Calculations on a sheet of Bi2Sb4Se3Te6 with HSE yield an ionization energy of 5.45 eV.
With r²SCAN, we obtain for a 2D slab of ordered In0.75Ga0.25S (-1% biaxial strain in its plane) (remark: doubtful) an ionization energy of 6.76 eV.
Calculations on a sheet of BiSbTe3 (-1.5% biaxial strain in its plane) with r²SCAN+D4 (remark: doubtful) yield an ionization energy of 5.13 eV.
Calculations on a 2D slab of Pd1 Pt1 S2 Se2 with PW91 (remark: doubtful) yield an ionization energy of 5.78 eV.
Calculations on a 2D slab of Ge1 S1 Se2 Te1 Zn3 with GGA-PBE yield an ionization energy of 4.99 eV.
Calculations on a 2D slab of Se2 W1 with AM05 yield an ionization energy of 5.26 eV.
Calculations on a 2D slab of Bi1 Nb1 S2 Se2 (+1.5% biaxial strain in its plane) with HSE06@PBE (remark: doubtful) yield an ionization energy of 5.72 eV.
With HSE, we obtain for a 2D slab of S2 Zr1 an ionization energy of 6.89 eV.
With r²SCAN, we obtain for a 2D slab of S1 Se1 Zr1 (remark: doubtful) an ionization energy of 6.90 eV.
With r²SCAN, we obtain for a 2D slab of Ge1 S4 Sb2 (remark: doubtful) an ionization energy of 5.09 eV.
Calculations on a 2D slab of As2 S3 (+2% uniaxial strain in its plane, at right angles to a shortest lattice vector) with SCAN yield an ionization energy of 6.02 eV.
Calculations on a 2D slab of Bi5 Sb1 Se1 Te8 (+1.5% uniaxial strain along a shortest lattice vector) with PBE0@PBE yield an ionization energy of 5.84 eV.
Calculations on a 2D slab of As2 Se3 (-1.2% uniaxial strain in its plane, at right angles to a shortest lattice vector) with GGA-PBEsol yield an ionization energy of 5.25 eV.
With GGA-PBE, we obtain for a 2D slab of Ga1 S1 an ionization energy of 6.23 eV.
Calculations on a 2D slab of ordered W0.5Mo0.5S2 with LDA+SOC yield an ionization energy of 5.93 eV.
Calculations on a 2D slab of Ca1 O2 Sn1 (+1.6% biaxial strain in its plane) with HSE06@PBE yield an ionization energy of 4.50 eV.
With GGA-PBE, we obtain for a 2D slab of Mg2 S1 Se6 Si1 (+0.75% biaxial strain in its plane) (remark: doubtful: the cells may differ in a second way, such as a distortion that only some of them made, so their differences needn't come from the stated change) an ionization energy of 6.00 eV.
With WC, we obtain for a 2D slab of Bi1 O4 S4 Ta2 Y1 (remark: doubtful) an ionization energy of 4.99 eV.
With rSCAN, we obtain for a 2D slab of Ga1 Se1 (on the lattice of GaS) an ionization energy of 6.05 eV.
With HSE06@PBE, we obtain for a sheet of Sb3InSe2Te4 (+1.5% uniaxial strain in its plane, at right angles to a shortest lattice vector, other dimensions held) (remark: doubtful) an ionization energy of 5.20 eV.
Calculations on a 2D slab of Br1 Cl1 P2 Zr2 (+1% biaxial strain in its plane) with r²SCAN (remark: doubtful) yield an ionization energy of 4.33 eV.
With HSE06@PBE, we obtain for a sheet of GeS an ionization energy of 5.51 eV.
With GGA-PBEsol, we obtain for a 2D slab of Ge1 O1 an ionization energy of 5.74 eV.
With GGA-PBEsol, we obtain for a 2D slab of Al1 As2 Br2 Nb1 (-1.6% biaxial strain in its plane) (remark: doubtful) an ionization energy of 5.21 eV.